DFT results

Task: estimate the DFT-HSE06 result for interstitial C near the interface of nitrided SiO2 on the polar faces of 4H-SiC (2.2 Å into the amorphous SiO2 from interface 2, the C face, (000-1), of 4H-SiC against nitrided SiO2, bonded to 1 O + 1 Si at charge +2, bonded to 1 O + 2 Si at charge -2) (remark: one site in one model; one charge is only metastable; includes a wider rearrangement of the stack; its rebonding leaves an atom further out short of a bond; the defect moves or rebonds away from this site; not converged with the cell's size; this method missed its lab check).
Answer: thermodynamic charge-state transition energy (0/-1) measured from the valence band top of 4H-SiC 3.35 eV, 0/-1 ionization level below the CBM of 4H-SiC -0.22 eV, 0/-1 CTL referenced to the VBM of amorphous SiO2 5.64 eV, separation between the amorphous SiO2 conduction-band edge and the 0/-1 trap level, E_C − E_t 1.83 eV, thermodynamic charge-state transition energy (0/-2) measured from the valence band top of 4H-SiC 3.26 eV and 0/-2 ionization level below the CBM of 4H-SiC -0.13 eV